Simulation summary

Compound; Symmetry; System; Theory; Remark; Result
Ag₂CdGeS₄; Pc; -; the study of doping limits (r²SCAN, against HSE06's band edges); -; "p-type doping limit above the valence-band top 0.42 eV; n-type doping limit below the conduction-band bottom 0.38 eV; lower doping limit 0.38 eV"
Hf4In2C3Bi2; P-3m1; -; r²SCAN+rVV10; -; "density 10.86 g/cm³; energy above competing phases 44 meV/atom; cohesive energy 6.17 eV/atom; states at Fermi level 0.29 per eV per atom"
TbCoGe₂; Cmcm; (1 1 1)-oriented surface, non-spin-polarized; r2SCAN; -; surface energy 1.34 J/m2
CaBiZnVO₆; P2₁/m; -; r2SCAN; -; magnetic moment 0.00 μB/atom
Sc₃RuBr₄; P2₁/m; -; r²SCAN+rVV10; -; bulk modulus 22 GPa
Y3IrO6; R-3; (21-34) surface; r²SCAN+rVV10; -; surface energy 1.61 J/m2
In₅O₅(OH)Cl₄; P2₁/m; start: HSE06; G₀W₀@HSE06 (with r²SCAN's spin-orbit coupling added); -; "least direct gap by G0W0 from HSE06 with spin-orbit coupling 3.25 eV; excess of the least direct gap over the band gap by G0W0 from HSE06 with spin-orbit coupling 0.26 eV"
V₂O₅·3H₂O; C2; -; r²SCAN+rVV10; -; theoretical band gap 2.42 eV
ZnSiN₂; Pca2₁; -; r2SCAN; -; formation energy -0.96 eV/atom
Na₂ScInSe₄; P2/m; -; r2SCAN; -; theoretical band gap 1.09 eV
Hf₃Ni₂Si₃; Cmcm; -; r2SCAN; -; formation energy -0.91 eV/atom
MgTi₄Ni₅Pd₁₀; P4/m; neutral titanium monovacancy, at the Ti-rich extreme; r2SCAN; -; formation energy 3.70 eV
YScS₃; Pnma; -; r2SCAN; -; theoretical band gap 2.14 eV
HfFe; Fd-3m; -; r2SCAN; -; bulk modulus 133 GPa
ordered Cs₀.₂₅Rb₀.₇₅CdCl₃; Pm; -; HSE06; -; "theoretical least direct gap 5.23 eV; theoretical band gap with spin-orbit coupling 5.13 eV"
NaPrTe₂; I4₁/amd; (1 0 0)-oriented surface; r²SCAN+rVV10; 4f levels left out; "semilocal electron affinity 3.62 eV; semilocal ionisation energy 4.89 eV"